According to DFT-r2SCAN, ScWB2 [Amm2] has a computed energy gap of 0.00 eV. According to DFT-HSE06, hexagonal ZrO [P-62m, hexagonal] (+1.6% strain applied along the [1-100] axis) has a lowest zone-center optical phonon frequency (negative if imaginary) of 194.6 cm^-1. At the MACE-MPA-0 (machine-learned potential) level, Ga3AlNAs3 [Cm, monoclinic] shows a V/N of 20.1 Å³/atom. At the DFT-r2SCAN level, Ga2Al3P5 [R3m] (at 2 GPa) shows a static dielectric constant ε0 of 10.1. At the DFT-HSE06 level, Cu2CdSnSeTe3 [Cm] (-1.5% uniaxial strain along [010]) shows a computed energy gap of 0.70 eV. At the HSE12s+SOC level, SrPt3Cu2 [P6/mmm] shows a computed energy gap of 0.00 eV. At the r²SCAN+D3(BJ)-ATM level, RhPtZnCd [Pmmm, orthorhombic] shows a computed energy gap of 0.00 eV. According to PET-OMat-S (machine-learned potential), BaPdZnAl [R3m, rhombohedral] has an elastic stiffness coefficient c44 of 8.94 GPa, a ν (Hill average) of 0.350, a polycrystalline longitudinal elastic wave velocity vl of 3.523 km s⁻¹, a polycrystalline shear wave velocity of 1.691 km s⁻¹ and a Debye temperature ΘD from the average sound velocity of 192.9 K. At the DFT-PBEsol level, SrRhP [P63/mmc] shows an E_form of -0.94 eV per atom. At the LAK level, Sn6SiC [P3m1, trigonal] ((0001) in-plane biaxial strain of +0.75%) shows a density of states within about 0.2 eV of the Fermi energy of 0.191 states/eV per atom. According to DFT-PBEsol, MgZn3Se3Te [P3m1, trigonal] ((11-20) in-plane biaxial strain of -0.5%) has a V/N of 24.5 Å³/atom. According to MACE-MPA-0 (machine-learned potential), NiAs-type BaO [P6_3/mmc, hexagonal] ((11-20) in-plane biaxial strain of -3%) has a V/N of 20.9 Å³/atom. At the DFT-PBEsol level, Hf2FeRh [P4/mmm] shows a net magnetization of 0.16 Bohr magnetons per atom. According to DFT-PBEsol, TiAu4 [I4/m] (+2.4% biaxial strain in the (110) plane) has a lowest zone-center optical phonon frequency (negative if imaginary) of 70.14 cm^-1. At the r²SCAN+SOC level, TiIrGeSi [Cmmm, orthorhombic] (remark: doubtful: it includes the strain energy of another functional's geometry) shows an E_form of -0.33 eV per atom. At the optB88-vdW level, Hf2NbTiN4 [Pmm2, orthorhombic] (remark: doubtful: it includes the strain energy of another functional's geometry) shows an E_form of -1.86 eV per atom.